Relaxed structures from a DFT study of these cases:
- an O vacancy with added H and F near the interface of monoclinic HfO2(001) on amorphous SiO2
- an O vacancy near the interface of monoclinic HfO2(001) on amorphous SiO2

They can include metastable forms and reference structures, such as a clean host or a free molecule. Learned potentials proposed many of the starting structures, and made any amorphous part.

A periodic cell (FHHf50O177Si39, charge -2), relaxed in HSE06:
268
Lattice="11.4649 0 0 0.1224 11.5557 0 0 0 26.6217" pbc="T T T"
O 10.501 1.839 0.107
O 0.523 4.096 0.059
O 2.868 8.666 0.106
O 7.935 8.842 0.102
O 3.459 11.343 0.096
O 1.176 6.75 0.225
O 6.167 4.178 0.308
O 2.778 2.318 0.517
O 9.63 5.315 0.515
O 0.58 9.326 0.533
O 7.456 0.265 0.628
Hf 5.687 11.423 0.701
O 5.434 7.043 0.775
Hf 3.526 6.804 0.984
Hf 9.988 9.034 0.991
Hf 0.782 2.25 1.234
Hf 7.76 4.505 1.262
Hf 9.121 0.808 1.424
Hf 4.737 3.217 1.409
Hf 0.125 5.604 1.601
Hf 2.407 10.123 1.574
Hf 6.811 8.008 1.69
O 1.197 0.338 1.78
O 8.311 2.7 1.804
O 3.616 4.916 1.755
O 5.852 9.753 1.888
O 10.621 7.371 2.001
O 5.473 1.462 2.361
O 10.127 10.707 2.402
O 0.908 3.795 2.545
O 7.739 6.189 2.46
O 3.284 8.381 2.577
O 10.818 1.763 2.734
O 8.611 8.69 2.72
O 6.301 4.034 2.823
O 1.688 6.295 2.811
O 3.861 10.987 2.784
O 3.556 2.881 3.232
O 10.327 5.144 3.221
O 8.152 0.584 3.295
O 1.254 9.77 3.281
O 5.891 7.612 3.498
Hf 0.213 0.03 3.673
Hf 7.149 2.317 3.705
Hf 2.624 4.644 3.71
Hf 9.495 6.999 3.727
Hf 4.838 9.379 3.768
Hf 3.97 1.078 4.051
Hf 8.663 10.321 4.126
Hf 10.86 3.376 4.167
Hf 6.318 5.713 4.191
Hf 1.773 7.959 4.156
O 1.936 0.82 4.405
O 8.854 3.084 4.479
O 4.324 5.421 4.467
O 6.651 10.068 4.454
O 11.228 7.596 4.559
O 5.867 1.35 5.035
O 1.314 3.674 5.095
O 8.22 5.968 5.107
O 10.551 10.589 5.054
O 3.649 8.293 5.164
O 11.156 1.502 5.329
O 4.379 10.762 5.35
O 6.61 3.812 5.376
O 2.08 6.118 5.394
O 8.959 8.42 5.367
O 3.597 2.067 5.903
O 10.496 4.418 5.925
O 1.367 8.995 5.93
O 8.284 11.299 5.94
O 5.959 6.615 6.043
Hf 1.592 1.759 6.305
Hf 6.277 10.991 6.32
Hf 8.483 4.084 6.353
Hf 3.93 6.394 6.389
Hf 10.851 8.662 6.365
Hf 9.903 0.454 6.743
Hf 5.321 2.783 6.733
Hf 0.773 5.101 6.784
Hf 7.701 7.378 6.811
Hf 3.103 9.7 6.781
O 2.119 11.473 7.036
O 8.924 2.244 7.067
O 4.365 4.564 7.122
O 6.707 9.148 7.08
O 11.327 6.899 7.211
O 6.211 1.078 7.655
O 1.654 3.381 7.701
O 8.568 5.678 7.75
O 10.887 10.305 7.666
O 4 7.986 7.758
O 0.101 1.325 7.935
O 4.795 10.552 7.931
O 7.011 3.655 7.981
O 2.453 5.939 8.025
O 9.362 8.223 8.034
O 8.855 0.133 8.54
O 4.294 2.475 8.53
O 11.143 4.744 8.518
O 2.032 9.351 8.539
O 6.658 7.065 8.656
Hf 7.901 1.922 8.917
Hf 5.666 8.841 8.945
Hf 1.072 11.159 8.932
Hf 3.331 4.239 8.98
Hf 10.246 6.543 9.076
Hf 4.732 0.653 9.335
Hf 0.174 2.958 9.362
Hf 7.091 5.234 9.446
Hf 9.396 9.868 9.411
Hf 2.492 7.585 9.481
O 2.726 0.325 9.618
O 9.633 2.603 9.704
O 7.4 9.545 9.702
O 5.085 4.927 9.842
O 0.534 7.123 9.906
O 11.262 10.137 10.248
O 6.638 0.913 10.257
O 2.031 3.209 10.294
O 8.936 5.496 10.377
O 4.443 7.785 10.376
O 0.478 0.984 10.542
O 5.151 10.268 10.512
O 7.347 3.378 10.554
O 2.844 5.64 10.636
O 9.715 7.957 10.727
O 11.271 4.202 11.049
O 4.355 1.645 11.078
O 2.103 8.774 11.141
O 8.942 10.993 11.163
Hf 2.344 1.219 11.515
Hf 9.238 3.669 11.518
O 6.705 6.139 11.494
Hf 7.03 10.415 11.62
Hf 4.721 5.901 11.651
Hf 0.124 8.259 11.74
Hf 6.233 2.168 11.938
Hf 3.896 9.44 11.92
Hf 1.535 4.614 12.005
Hf 10.694 11.55 11.999
F 10.427 2.125 12.101
O 3.01 11.112 12.244
Hf 8.427 7.012 12.361
O 7.565 8.734 12.375
O 5.105 3.911 12.553
O 1.449 6.837 12.638
O 2.571 2.911 12.799
O 11.022 9.796 12.783
O 6.632 0.439 12.899
O 8.061 2.569 12.875
O 4.026 7.602 12.946
O 9.241 4.956 13.062
O 0.719 0.597 13.226
O 10.472 7.019 13.163
O 5.359 10.177 13.173
O 3.276 5.326 13.28
Si 4.007 3.152 13.546
O 4.839 1.713 13.614
O 0.391 4.681 13.596
Si 2.742 6.827 13.597
Si 10.531 5.515 13.898
Si 5.327 0.058 14.055
Si 9.006 1.637 14.057
O 1.703 9.771 14.273
H 10.064 2.641 14.404
O 8.034 6.89 14.356
Si 0.915 11.223 14.527
O 4.063 11.31 14.918
O 3.788 3.525 15.072
O 2.437 7.367 15.09
O 10.941 10.907 15.229
O 6.256 0.162 15.402
O 8.165 1.848 15.527
O 10.4 5.344 15.509
Si 1.846 8.803 15.573
O 9.235 8.861 15.595
O 1.628 0.357 15.748
Si 8.26 7.569 15.773
Si 10.529 9.638 16.128
O 0.367 8.657 16.193
Si 3.139 11.187 16.183
Si 6.849 1.36 16.286
O 6.837 7.966 16.411
O 5.824 2.632 16.507
Si 4.489 3.53 16.506
O 2.829 9.618 16.569
O 4.723 5.102 16.815
O 8.894 6.667 17.002
Si 10.189 5.714 17.057
O 3.549 0.36 17.525
O 3.378 3 17.557
O 11.505 6.489 17.593
O 4.596 7.654 17.613
O 10.203 10.156 17.611
O 7.094 0.772 17.796
Si 6.08 8.304 17.77
Si 4.156 6.126 17.924
O 6.223 9.886 17.958
O 2.566 6.043 18.109
O 10.012 4.528 18.193
Si 3.057 1.649 18.36
O 1.485 1.537 18.703
Si 1.129 6.34 18.759
Si 6.96 11.067 18.771
Si 9.995 10.527 19.142
O 6.648 7.644 19.159
O 4.89 5.668 19.293
O 8.401 10.651 19.422
O 10.671 0.331 19.475
O 1.219 7.686 19.633
O 3.932 1.708 19.709
Si 10.701 4.303 19.666
O 0.63 5.131 19.712
Si 0.358 1.385 19.851
O 11.045 2.777 20.011
Si 6.102 6.413 20.04
O 5.913 11.348 19.973
O 10.672 9.374 20.068
O 7.326 5.409 20.307
Si 0.672 8.876 20.544
O 1.784 10.066 20.489
Si 4.768 0.778 20.714
O 9.756 4.808 20.888
O 1.13 0.94 21.227
Si 8.297 4.988 21.522
O 5.464 6.836 21.483
O 5.76 1.729 21.55
Si 2.161 11.195 21.604
O 3.753 11.531 21.585
O 5.204 4.218 22.015
O 7.722 3.58 22.142
O 0.551 8.416 22.097
Si 6.216 3.009 22.387
Si 5.027 5.728 22.577
O 8.28 6.184 22.646
O 1.695 10.572 23.047
O 3.54 5.864 23.128
Si 0.728 9.302 23.434
O 6.061 2.496 23.923
O 6.004 5.873 23.855
Si 7.408 6.629 23.959
O 10.754 9.797 23.952
O 7.139 8.193 24.23
O 10.152 0.696 24.332
O 11.237 2.991 24.427
O 1.714 4.677 24.371
O 8.276 10.436 24.501
O 3.533 1.458 24.601
Si 3.216 5.199 24.58
O 1.32 8.399 24.626
O 10.725 5.513 24.76
Si 9.806 10.768 24.807
Si 4.808 2.457 24.92
O 4.147 3.917 24.936
Si 0.335 4.364 25.075
Si 11.102 1.614 25.215
O 8.169 6.048 25.263
Si 7.274 9.428 25.296
O 1.138 1.081 25.671
O 3.434 6.239 25.732
O 5.945 10.211 25.718
Si 9.694 6.231 25.773
Si 2.77 1.114 25.993
O 10.148 7.735 26.012
Si 1.37 8.232 26.224
O 5.211 1.854 26.384
O 9.973 10.768 26.419
